Simulation summary

RPA+ on r²SCAN's orbitals predicts that Cl_i migration in bixbyite Y2O3 (singly negative) (remark: this method missed its lab check) has a three-dimensional diffusion barrier of 2.02 eV.
r²SCAN with HSE06 band edges gives V_Sn in rutile SnO2 (under the most favorable growth conditions for the defect) a formation energy (EF = Eg/2) of 9.00 eV.
DFT (r2SCAN) gives Nb2CAs MAX phase (0001) (top layer a half-occupied layer of As, then Nb) a work function of 5.43 eV.
r²SCAN+rVV10 predicts that TaPtS5 (Cmcm) has a ΔEf of -0.68 eV/atom.